formula & space group & system & theory & remark & density of states within about 0.4 eV of the Fermi energy [states/eV per atom] \\
\hline
Hf$_2$NbC$_3$ & P$\bar{3}$m1, No. 164 & neutral v$_{Hf}$ defect, 24-atom supercell & LDA & - & 0.311 \\
Ir$_2$Ni$_3$Cu$_3$Al$_8$ & P4mm, No. 99 & Ag$_{Cu}$ defect (next to 8 Al, 1 Cu and 5 Ir), 1 of 6 replaced & HSE06 & - & 0.258 \\
Mo2NbReS8 & Pmm2 & neutral niobium-on-molybdenum antisite (site 1 of 2), 24-atom cell & HSE06+D3(BJ) & - & 0.222 \\
La$_8$As$_5$S$_3$ & R$\bar{3}$m, No. 166 & neutral v$_{As}$ defect (site 2 of 3), 32-atom supercell & HSE06 & - & 0.344 \\
PdGaO$_2$ & P6$_3$/mmc, No. 194 & neutral v$_{Pd}$ defect, 32-atom supercell & r2SCAN & - & 0.316 \\
Ag2Cu3NiSn2 & Pm & - & SOGGA & - & 0.376 \\
YbRh$_2$Si$_2$ & I4/mmm, No. 139 & neutral v$_{Si}$ defect, 25-atom supercell & OFR2 & doubtful & 0.420 \\
RhCoZnGa & F$\bar{4}$3m, No. 216 & neutral v$_{Ga}$ defect, 32-atom supercell & SOGGA11 & doubtful & 1.109 \\